{"compound": "trigonal V4CP2N", "space_group": "P-3m1, No. 164", "method": "DFT (r2SCAN)", "ρ(300 K) [uOhm cm]": 39.8}
{"compound": "ScTiIr2", "space_group": "Cmmm", "system": "on the lattice of ScHfIr2", "method": "DFT (PBEsol)", "ρ(300 K) [uOhm cm]": 33.8}
{"compound": "monoclinic Nb4CN3", "space_group": "Pm, No. 6", "method": "DFT (PBEsol)", "ρ(300 K) [uOhm cm]": 65.4}
{"compound": "orthorhombic intermetallic WRuIrRh", "space_group": "Pmmm, No. 47", "system": "on the lattice of WRuIrCo", "method": "DFT (PBEsol)", "ρ(300 K) [uOhm cm]": 7.1}
{"compound": "ScCuCoGa", "space_group": "F-43m", "method": "DFT (PBEsol)", "ρ(300 K) [uOhm cm]": 29.5}
{"compound": "LaIr", "space_group": "Cmcm", "method": "DFT (r2SCAN)", "remark": "doubtful", "ρ(300 K) [uOhm cm]": 39.7}
{"compound": "orthorhombic intermetallic NbWIr2", "space_group": "Pmmm, No. 47", "method": "DFT (r2SCAN)", "ρ(300 K) [uOhm cm]": 10.7}
{"compound": "orthorhombic intermetallic Zr2AgIn", "space_group": "Pmmm, No. 47", "method": "DFT (r2SCAN)", "ρ(300 K) [uOhm cm]": 23.2}
{"compound": "LaY4", "space_group": "I4/m", "method": "DFT (PBEsol)", "ρ(300 K) [uOhm cm]": 81.3}
{"compound": "HfMo2TiN2", "space_group": "Pm", "method": "DFT (r2SCAN)", "ρ(300 K) [uOhm cm]": 31.5}
{"compound": "WTiPd4", "space_group": "P4/mmm", "method": "DFT (PBEsol)", "ρ(300 K) [uOhm cm]": 17.7}
{"compound": "tetragonal lanthanum copper nitride La3CuN", "space_group": "P4/mmm, No. 123", "method": "DFT (PBEsol)", "ρ(300 K) [uOhm cm]": 42.7}